| Crystal | Case | Method | Remark | Result |
|---|---|---|---|---|
| pristine MgO(100) | C atom (in C2H3O2; bonded to 2 O and C) of reacted acetic acid (split into C2H3O2 (on Mg) and H (on O)), coverage 0.71 per nm² | HSE06 ΔSCF on r2SCAN+rVV10 geometries | other products may be lower; less sure, as electrons probably drifted into a level that the hole pulls down | C 1s BE (vs. E$_{vac}$ of the adsorbate-free surface, one-point calibration to experiment) 293.11 eV |
| uncovered (110) face of molybdenum | C atom (bonded to H and 2 C, and to Mo of the surface; one of 2 alike) of intact adsorbed HfCp2Me2, coverage 0.89 per nm² | RPBE ΔSCF on r2SCAN+rVV10 geometries | its lab check passed, but had no case like this; partly dissociated, with a bond stretched by over 18%; at best metastable, as a reacted form is lower | C 1s BE (vs. E$_{F}$, one-point calibration to experiment) 284.05 eV |
| clean (100) surface of silicon with p(2×2) ordering of buckled dimers | C atom (bonded to 3 H and C; one of 2 alike) of intact adsorbed acetylacetone (enol), coverage 0.85 per nm² | r2SCAN ΔSCF on r2SCAN+rVV10 geometries | at best metastable, as a reacted form is lower | C 1s BE (vs. E$_{vac}$ of the adsorbate-free surface, one-point calibration to experiment) 289.71 eV |
| SiO$_{2}$ (amorphous, 4.1 surface OH per nm²) | C atom (in C5H9N2, which has no bond to the surface; bonded to H and 2 N) of reacted 1,3-dimethylimidazol-2-ylidene (turned into C5H9N2 (with H from the slab, with no bond to the surface)), coverage 0.69 per nm² | r2SCAN ΔSCF on r2SCAN+rVV10 geometries | its lab check passed, but had no case like this; one small patch, and a learned potential made the glass; the surface is metastable, as it has a lower form; other products may be lower | C 1s BE (vs. E$_{vac}$ of the adsorbate-free surface, one-point calibration to experiment) 293.04 eV |
| HfO$_{2}$ (amorphous, 6.7 surface OH per nm²) | C atom (bonded to H and 2 O) of intact adsorbed HCOOH, coverage 0.84 per nm² | HSE06 ΔSCF on r2SCAN+rVV10 geometries | its lab check passed, but had no case like this; one small patch, and a learned potential made the glass; at best metastable, as a reacted form is lower; less sure, as electrons probably drifted into a level that the hole pulls down | C 1s BE (vs. E$_{vac}$ of the adsorbate-free surface, one-point calibration to experiment) 294.21 eV |
| bare Ru(0001) | C atom (in CH3Al; bonded to 3 H and Al) of reacted AlMe2Cl (split into CH3Al (on Ru), CH3 (on Ru) and Cl (on Ru)), coverage 0.99 per nm² | r2SCAN ΔSCF on r2SCAN+rVV10 geometries | its lab check passed, but had no case like this; other products may be lower | C 1s BE (vs. E$_{F}$, one-point calibration to experiment) 283.39 eV |
| (2×2)-O_fcc/Ir(111) at θ_O = 0.25 | C atom (bonded to O, and to Ir of the surface) of intact adsorbed CO, coverage 0.98 per nm² | PBEsol ΔSCF on r2SCAN+rVV10 geometries | - | C 1s BE (vs. E$_{F}$, one-point calibration to experiment) 286.10 eV |
| pristine RuAl(110) | C atom (bonded to 3 H and Pt, and to Ru of the surface) of intact adsorbed Pt(MeCp)Me3, coverage 1.00 per nm² | PBEsol ΔSCF on r2SCAN+rVV10 geometries | its lab check passed, but had no case like this; partly dissociated, with a bond stretched by over 18%; at best metastable, as a reacted form is lower | C 1s BE (vs. E$_{F}$, one-point calibration to experiment) 283.93 eV |
| uncovered (111) face of copper | C atom (bonded to 3 H and N; one of 2 alike) of intact adsorbed 1,3-dimethylimidazol-2-ylidene, coverage 1.14 per nm² | r2SCAN ΔSCF on r2SCAN+rVV10 geometries | its lab check passed, but had no case like this; the hole is probably overscreened in this small cell | C 1s BE (vs. E$_{F}$, one-point calibration to experiment) 286.26 eV |
| pristine NiSi(010) in the Pnma setting with b as the smallest lattice parameter | C atom (bonded to H and 2 C, and to Ni of the surface; one of 2 alike) of intact adsorbed pyridine, coverage 0.89 per nm² | r2SCAN ΔSCF on r2SCAN+rVV10 geometries | its lab check passed, but had no case like this; the thin slab distorts; the surface is metastable, as it has a lower form | C 1s BE (vs. E$_{F}$, one-point calibration to experiment) 284.53 eV |
| gaseous tricarbonyl(methylcyclopentadienyl)manganese (Mn(MeCp)(CO)3) | C atom (bonded to H, 2 C and Mn; C-C 1.42 to 1.43 Å, C-Mn 2.14 Å; one of 2 alike), isolated molecule | HSE06 ΔSCF on r2SCAN+rVV10 geometries | its lab check passed, but lacked some of these elements | C 1s binding energy (referenced to the vacuum level, calibrated to one measured line) 290.70 eV; C 1s binding energy shift relative to C bonded to 4 H in gas-phase CH$_{4}$ -0.14 eV |
| pristine NiAl(110) | C atom (bonded to H and 2 C, and to Ni of the surface; one of 4 alike) of intact adsorbed CpH, coverage 1.08 per nm² | RPBE ΔSCF on r2SCAN+rVV10 geometries | its lab check passed, but had no case like this | C 1s BE (vs. E$_{F}$, one-point calibration to experiment) 284.23 eV |
| hydroxylated monoclinic ZrO2(-111), with 4.5 bridging OH per nm² | C atom (bonded to H and 2 C) of intact adsorbed hexafluoroacetylacetone (enol), coverage 0.75 per nm² | PBEsol ΔSCF on r2SCAN+rVV10 geometries | its lab check passed, but had no case like this; at best metastable, as a reacted form is lower; a bond of the surface opens | C 1s BE (vs. E$_{vac}$ of the adsorbate-free surface, one-point calibration to experiment) 289.65 eV |
| gaseous bis(1-dimethylamino-2-methyl-2-propoxo)germanium (Ge(dmamp)2) | C atom (bonded to 3 H and C; the higher in binding energy of 2 such; one of 2 alike), isolated molecule | HSE06 ΔSCF on r2SCAN+rVV10 geometries | - | C 1s binding energy (referenced to the vacuum level, calibrated to one measured line) 289.91 eV; C 1s binding energy shift relative to C bonded to 4 H in gas-phase CH$_{4}$ -0.93 eV |